First-principles data

| compound | space group | case | method | remark | highest Γ-point phonon frequency [cm^-1] |
|---|---|---|---|---|---|
| RbNaTl2BrCl3 | Pm, monoclinic | - | PET-OMAD-S (machine-learned potential) | without LO-TO splitting | 160 |
| SbInSe2Te | Cm, monoclinic | fixed SbGaSe2Te cell | rVV10 | without LO-TO splitting | 196 |
| GeSn4SeTe4 | I4mm | - | GGA-PBEsol | doubtful: the cells may differ in a second way, such as a distortion that only some of them made, so their differences needn't come from the stated change; without LO-TO splitting | 139 |
| C16 Zr2Ni | I4/mcm, tetragonal | +0.75% [110] uniaxial strain | r²SCAN | without LO-TO splitting | 208 |
| Cu2AlBSe4 | I-4, tetragonal | - | SevenNet-l3i5+D3(BJ) (machine-learned potential) | without LO-TO splitting | 560 |
| Au3Pd2 | I4/mmm | - | EAM (force field) | without LO-TO splitting | 159 |
| AuF3 | P6322 | - | MACE-MPA-0 (machine-learned potential) | without LO-TO splitting | 427 |
| B2PAs | P-4m2 | at 8 GPa | SOGGA11 | without LO-TO splitting | 789 |